Computed values

According to PET-MAD-S 1.6 (machine-learned potential), paraelectric lithium metaniobate in R$\bar{3}$c, rhombohedral (+0.5% isotropic strain within the (0001) plane) has an energy relative to the unstrained cell of 0.443 meV/atom and a mean in-plane stress, positive in tension of 1.323 GPa.
At the Tersoff (force field) level, Ge4Si in C2/m (+1.6% biaxial strain in the (100) plane) shows an energy relative to the unstrained cell of 6.168 meV/atom and a mean in-plane stress, positive in tension of 2.722 GPa.
At the Buckingham (force field) level, TiO2(B) in C2/m (+1% uniaxial strain along [010]) shows an energy relative to the unstrained cell of 1.084 meV/atom and a uniaxial stress, positive in tension of 2.889 GPa.
According to PBEsol, monoclinic GeBiSbTe₄ in C2/m (-2.4% biaxial strain in (001), no Poisson relaxation) (remark: doubtful) has an energy relative to the unstrained cell of 14.93 meV/atom.
At the CHGNet 0.3.0 (machine-learned potential) level, LaBiAl2O6 in I-42m (+0.75% biaxial strain in the (001) plane) shows an energy relative to the unstrained cell of 1.061 meV/atom and a mean in-plane stress, positive in tension of 1.837 GPa.
According to PBE, ilmenite-type ZnGeO3 in R-3 (-1% uniaxial strain along [1-100]) has an energy relative to the unstrained cell of 0.766 meV/atom and a uniaxial stress, positive in tension of -2.226 GPa.
According to LDA, tetragonal Ge$_2$Si in I$\bar{4}$m2, tetragonal (+2% biaxial (001) strain at constant perpendicular cell length) has an energy relative to the unstrained cell of 9.502 meV/atom and a mean in-plane stress, positive in tension of 3.421 GPa.
According to PET-OMat-S (machine-learned potential), TaCrMo2N4 in P-6m2 (-0.75% uniaxial strain along [11-20]) has an energy relative to the unstrained cell of 0.826 meV/atom and a uniaxial stress, positive in tension of -3.617 GPa.
At the SevenNet-0 (machine-learned potential) level, Rh2O3(II)-type gallium sesquioxide (+1.2% isotropic strain within the (001) plane) shows an energy relative to the unstrained cell of 3.070 meV/atom and a mean in-plane stress, positive in tension of 4.099 GPa.
At the PET-OMat-S (machine-learned potential) level, CsCl-type cobalt monoaluminide (+2% isotropic strain within the (001) plane) shows an energy relative to the unstrained cell of 7.527 meV/atom and a mean in-plane stress, positive in tension of 5.280 GPa.
According to r²SCAN, tetragonal TiHfSr$_3$O$_7$ in I4mm, tetragonal (+1.2% isotropic strain within the (001) plane) has an energy relative to the unstrained cell of 3.641 meV/atom and a mean in-plane stress, positive in tension of 3.630 GPa.
According to PET-OMat-S+D3(BJ) (machine-learned potential), trigonal In$_6$As$_5$N in P31m, trigonal (+1.2% isotropic strain within the (0001) plane) has an energy relative to the unstrained cell of 2.748 meV/atom and a mean in-plane stress, positive in tension of 1.394 GPa.
At the rigid-ion Morse (force field) level, orthorhombic ordered Zr$_{0.75}$Ti$_{0.25}$O$_2$ in C222, orthorhombic (-1.5% isotropic strain within the (100) plane) shows an energy relative to the unstrained cell of 4.435 meV/atom and a mean in-plane stress, positive in tension of -3.527 GPa.
At the CHGNet 0.3.0 (machine-learned potential) level, monoclinic ordered Cd$_2$P$_3$I$_{0.5}$Cl$_{0.5}$ in C2, monoclinic (+1.6% biaxial (010) strain at constant perpendicular cell length) shows an energy relative to the unstrained cell of 2.120 meV/atom and a mean in-plane stress, positive in tension of 0.842 GPa.
At the PET-OMat-S (machine-learned potential) level, rhombohedral Ga$_2$YLaO$_6$ in R32, rhombohedral (+2% strain along the [0001] axis, no transverse cell relaxation) shows an energy relative to the unstrained cell of 3.748 meV/atom and a uniaxial stress, positive in tension of 4.985 GPa.
According to Stillinger-Weber (force field), trigonal ZnCd$_2$S$_2$Se in P3m1, trigonal ([11$\bar{2}$0] axis strained uniaxially by +3.6%) has an energy relative to the unstrained cell of 9.599 meV/atom and a uniaxial stress, positive in tension of 3.505 GPa.
At the PBE level, 4H-Ge in P63/mmc (-2% biaxial strain in the (0001) plane) shows an energy relative to the unstrained cell of 9.285 meV/atom and a mean in-plane stress, positive in tension of -3.188 GPa.
At the MACE-MPA-0+D3(BJ) (machine-learned potential) level, orthorhombic Pd$_3$Rb$_2$Se$_4$ in Fddd, orthorhombic (+1.5% isotropic strain within the (001) plane) shows an energy relative to the unstrained cell of 1.939 meV/atom and a mean in-plane stress, positive in tension of 0.781 GPa.
According to rigid-ion Morse (force field), tetragonal SnTiBa$_2$O$_6$ in P4/mmm, tetragonal ([001] axis strained uniaxially by +2%) has an energy relative to the unstrained cell of 2.760 meV/atom and a uniaxial stress, positive in tension of 3.232 GPa.
According to MACE-MPA-0 (machine-learned potential), Li2TaNbO6 in R-3 (+1% uniaxial strain along [11-20]) has an energy relative to the unstrained cell of 0.748 meV/atom and a uniaxial stress, positive in tension of 2.184 GPa.
According to MACE-MPA-0 (machine-learned potential), monoclinic VTi$_3$O$_8$ in C2/m, monoclinic (-1.5% isotropic strain within the (100) plane) has an energy relative to the unstrained cell of 4.268 meV/atom and a mean in-plane stress, positive in tension of -4.228 GPa.
At the LDA level, tetragonal lead(II) titanate ([110] axis strained uniaxially by +1.5%) shows an energy relative to the unstrained cell of 1.926 meV/atom and a uniaxial stress, positive in tension of 3.448 GPa.
According to SevenNet-l3i5 (machine-learned potential), an atomically thin sheet of CuSnO$_2$ (uniaxial strain ε$_{yy}$ = +3%, y in-plane and ⊥ shortest lattice vector) has an energy relative to the unstrained cell of 4.570 meV/atom and a uniaxial stress, positive in tension of 1.307 N/m.
At the PET-OMAD-S (machine-learned potential) level, monoclinic ordered In$_{0.75}$Ga$_{0.25}$P$_{0.5}$As$_{0.5}$ in Cm, monoclinic (+3% isotropic strain within the (001) plane) shows an energy relative to the unstrained cell of 13.89 meV/atom and a mean in-plane stress, positive in tension of 2.811 GPa.
At the PET-MAD-S 1.6 (machine-learned potential) level, orthorhombic SnCoCuAg in Pmm2, orthorhombic (shear strain of +1.5% between the [010] and [100] directions) shows an energy relative to the unstrained cell of 0.470 meV/atom and a shear stress of 0.681 GPa.
According to PET-MAD-S 1.6 (machine-learned potential), trigonal AlBN$_2$ in P3m1, trigonal ([11$\bar{2}$0] axis strained uniaxially by -2%) has an energy relative to the unstrained cell of 3.779 meV/atom and a uniaxial stress, positive in tension of -7.320 GPa.
At the PET-OMat-S+D3(BJ) (machine-learned potential) level, tetragonal ordered Ga$_{0.125}$Al$_{0.875}$As in P$\bar{4}$m2, tetragonal (+3% biaxial (001) strain at constant perpendicular cell length) shows an energy relative to the unstrained cell of 19.56 meV/atom and a mean in-plane stress, positive in tension of 4.306 GPa.
At the PBE+D3(BJ) level, rhombohedral Zn$_2$PBr in R3m, rhombohedral (shear strain of +2.25% between the [11$\bar{2}$0] and [1$\bar{1}$00] directions) shows an energy relative to the unstrained cell of 0.870 meV/atom and a shear stress of 0.594 GPa.
At the MEAM (force field) level, hcp copper (+2.25% biaxial (10$\bar{1}$0) strain at constant perpendicular cell length) shows an energy relative to the unstrained cell of 11.11 meV/atom and a mean in-plane stress, positive in tension of 6.310 GPa.
According to MEAM (force field), AlN (aluminium nitride) (+1.6% strain along the [0001] axis, no transverse cell relaxation) has an energy relative to the unstrained cell of 2.937 meV/atom and a uniaxial stress, positive in tension of 5.606 GPa.
At the PBE level, HfGeZr2O8 in P1 (+1.5% uniaxial strain along [100]) shows an energy relative to the unstrained cell of 1.535 meV/atom and a uniaxial stress, positive in tension of 2.960 GPa.
According to EAM (force field), cubic Ag$_3$Pt in Pm$\bar{3}$m, cubic (+0.75% isotropic strain within the (001) plane) has an energy relative to the unstrained cell of 0.654 meV/atom and a mean in-plane stress, positive in tension of 0.856 GPa.